DFT results

| formula | symmetry | theory | result |
|---|---|---|---|
| sulvanite-type Cu$_{3}$NbTe$_{4}$ | - | r2SCAN+rVV10 and r2SCAN | stiffness coefficient c$_{11}$ 71.6 GPa; stiffness coefficient c$_{12}$ 21.3 GPa; stiffness coefficient c$_{44}$ 25.1 GPa |
| InPS$_{4}$ | I$\bar{4}$ | r2SCAN meta-GGA | stiffness coefficient c$_{16}$ 1.4 GPa |